{"formula": "underdense amorphous InGaZnO4 of density 5.53 g/cm³", "case": "Zn atom (neighbours O at 2.00, 2.03, 2.07 and 2.19 Å; H at 1.78 Å; nearest metal Ga at 2.87 Å; 1.78 Å from the defect) at an O vacancy holding one H (charge 0; as H on metal; the missing O was bonded to 1 Ga and 2 Zn; nearest metals Zn at 1.6 Å, Zn at 1.8 Å, Ga at 2.2 Å, Zn at 3.3 Å and Ga at 3.3 Å)", "xc": "r²SCAN", "remark": "a learned potential made the glass; this form is never the stable one in HSE06", "s-projected atomic spin population (PAW sphere) [electrons]": 0.010, "p-orbital spin population in the atom's PAW sphere [electrons]": 0.010, "net spin of d character in the atom's projector augmented-wave sphere [electrons]": 0.004}